Simulation summary

r2SCAN ΔSCF gives an O atom (neighbours Ga at 1.83 Å (which has 4 O), Zn at 2.00 Å (4 O), In at 2.08 Å (5 O)) in low-density a-InGaZnO4 model with ρ = 4.75 g·cm⁻³ (quenched, defect-free, sample ID 1) (remark: not checked against measurements; a learned potential made the glass) an O 1s core-level binding energy shift relative to the O average in the defect-free film of -0.33 eV.

PBEsol ΔSCF on r2SCAN+rVV10 geometries predicts that an O atom (in Cl2HOZr; bonded to H and Zr; donating an H bond to O) of the adsorbed product of the step O-ZrCl3* + H2O → O-ZrCl2(OH)* + HCl (earlier: ZrCl4 binds at O-H and loses Cl as HCl) on α-cristobalite SiO2(101) with 4.9 single silanols per nm² (coverage 0.61 per nm²) (remark: not checked against measurements; the product may have lower forms) has an O 1s core-level shift with respect to O bound to 2 H atoms in gaseous H2O of -2.96 eV.